Simulation summary

Cl substituting for Se (site 4 of 5) in Ga7AlTe3Se5 [P3m1] (x_Cl = 20%) was studied in r²SCAN+D3(BJ)-ATM, where its theoretical E_LUMO − E_HOMO equals 0.000 eV.
Within HSE, Ti substituting for Co in L12-ordered CoPt3 (x_Ti = 25%) is found to have an electronic DOS in a window of about ±0.4 eV centered on the Fermi energy of 0.500 states/eV per atom, a spin polarization around the Fermi energy of 0.33 %, a total spin moment per cell of 10.55 μB and a largest local spin magnetic moment μ_spin of 2.534 μB.
A neutral Se-on-Sb antisite in SbSeCl [P21/m] (cell size N_atoms = 24) was studied in DD-r²SCANH, where its theoretical E_LUMO − E_HOMO equals 0.750 eV, its total spin moment per cell equals 1 μB and its largest local spin magnetic moment μ_spin equals 0.273 μB.
Li substituting for Zn (site 4 of 5) in ordered ZnS0.625Se0.375 [Pmm2] (1 of 16 replaced) was studied in HSE, where its theoretical largest E_g near the Fermi energy equals 2.896 eV and its theoretical E_LUMO − E_HOMO equals 0.000 eV.
Within HSE, In substituting for Al (next to 4 Al and 8 Ta) in Ta5Al3 [Cmmm] (1 of 12 replaced) is found to have a substitutional energy of 0.95 eV.
Within DFT-LDA, TiCo7Al8 [Fd-3m] (large pair separation) is found to have an electronic DOS in a window of about ±0.4 eV centered on the Fermi energy of 0.682 states/eV per atom, a spin polarization around the Fermi energy of 15.93 %, a total spin moment per cell of 3.774 μB and a largest local spin magnetic moment μ_spin of 0.732 μB.
Within r²SCAN, Hf substituting for Ti in Zr3TiN [R-3m] (1 of 7 replaced) is found to have an a of 6.368 Å, a cell parameter along the c axis of 7.803 Å, an average bond length at the dopant site (12 nearest neighbors) of 3.206 Å and a relative change in mean atomic volume of 0.511 %.
In8PAs3Sb4 [Pm] was studied in HSE, where its theoretical E_LUMO − E_HOMO equals 0.051 eV.
A thin (100)-oriented layer of Ta4Ga2C (thickness: approx. 7 Å, indexing: ordered cell, substitution: Zr for outermost Ta) was studied in GGA-PBEsol, where its workfunction equals 3.93 eV.
Ge substituting for Sb in Pt6CuSb [Fm-3m] (1 of 4 replaced) was studied in r²SCAN, where its substitutional energy equals -0.33 eV.
Within HSE, a (100) slab of PbSnO3 [C2/m] (18.8 Å thick film) is found to have a conduction band minimum below the vacuum level of 4.05 eV.
Within r²SCAN, Cs2K2CdP2 [R-3m] is found to have a hole effective mass m_h* harmonically averaged over directions of 1.484 m_e.